HfSn2 in P6222, (11-20) surface by r²SCAN -> specific surface energy 1.18 J/m²
(100) monoclinic SnCaCs2I6 surface in P2_1/c, no. 14, different surface termination by r2SCAN+rVV10 -> specific surface energy 0.21 J/m²
Ni(BF4)F in C2/c, (100) surface by r2SCAN+U+rVV10 -> specific surface energy 0.41 J/m²
(12-32) rhombohedral Tl3AsSe3 surface in R3m, no. 160 by r2SCAN+rVV10 (remark: perhaps lowered by a distortion) -> specific surface energy 0.28 J/m²
(130) orthorhombic Ni4ScSi surface in Cmmm, no. 65, NM calculation by r²SCAN -> specific surface energy 2.21 J/m²
(01-1) triclinic WLaCaLiO6 surface in P-1, no. 2 by r²SCAN (remark: may be polar) -> specific surface energy 1.03 J/m²
(114) tetragonal IrNi4B3 surface in I4/mcm, no. 140, NM calculation by r²SCAN -> specific surface energy 1.89 J/m²
CoZnGa in P4/nmm, (001) surface by r²SCAN -> specific surface energy 0.81 J/m²
(010) monoclinic UCdO4 surface in P2_1/c, no. 14 by r²SCAN -> specific surface energy 0.92 J/m²
(01-12) rhombohedral Co2Mn3As5 surface in R-3m, no. 166 by r²SCAN -> specific surface energy 1.01 J/m²
Fe2Co3Ga in P-3m1, (0001) surface by r²SCAN -> specific surface energy 2.52 J/m²
(001) orthorhombic Nb2Ba2O7 surface in Imma, no. 74 by r2SCAN+rVV10 -> specific surface energy 1.42 J/m²
(111) cubic Sc4P3 surface in I-43d, no. 220 by r²SCAN -> specific surface energy 1.43 J/m²
(105) orthorhombic Y5SiSe4 surface in Immm, no. 71 by r²SCAN -> specific surface energy 0.64 J/m²
(10-14) rhombohedral DyRbTe2 surface in R-3m, no. 166 by r²SCAN -> specific surface energy 0.28 J/m²
(10-11) hexagonal Ru2Fe3Mn3Zr2Sc2 surface in P-6m2, no. 187 by r²SCAN -> specific surface energy 2.15 J/m²
La8Rh7 in P-3m1, (10-10) surface by r²SCAN -> specific surface energy 0.96 J/m²
(010) monoclinic TiVO5H surface in P2_1/c, no. 14 by r2SCAN+U+rVV10 -> specific surface energy 0.42 J/m²
(211) orthorhombic Pd2YSi surface in Pnma, no. 62 by GGA-PBEsol -> specific surface energy 1.56 J/m²
(111) orthorhombic NiLaC2 surface in Amm2, no. 38, NM calculation by r²SCAN -> specific surface energy 1.16 J/m²
(001) orthorhombic Hf4Ta2PbB8Bi surface in Imm2, no. 44 by r²SCAN -> specific surface energy 0.09 J/m²
Co19Si8B4 in C2, (111) surface by r²SCAN -> specific surface energy 2.36 J/m²
(310) tetragonal In4Tl3KTe8 surface in P422, no. 89 by r2SCAN+rVV10 -> specific surface energy 0.36 J/m²
(0001) trigonal CuTe surface in P-3m1, no. 164 by r²SCAN -> specific surface energy 0.08 J/m²